Simulation summary

Formula & Symmetry & System & Method & Remark & Isotropic hyperfine parameter a for ¹¹B [MHz] & ¹¹B anisotropic hyperfine constant b (A∥ = a + 2b) [MHz] \\
\hline
h-boron nitride & P6₃/mmc & Be_B-Be_B complex, at the measured lattice, charge +1, spin 3/2, about C1 symmetry, nucleus: B with 3 N at 1.42 to 1.45 Å, 3.12 Å from the atom with the most spin & r2SCAN on HSE06 geometries & in a test radical the isotropic part was over 25% off the all-electron value & -8.79 & -1.22 \\